{"formula": "diamond-cubic germanium", "case": "Cu_i defect", "xc": "HSE06", "shortest Cu–Ge bond length, q = +1 [Å]": 2.45}
{"formula": "zinc-blende GeSi", "case": "Cu_Si defect", "xc": "DD-RSH-CAM", "shortest Cu–Ge bond length, q = -2 [Å]": 2.29, "Cu off-site displacement, q = -2 [Å]": 0.02}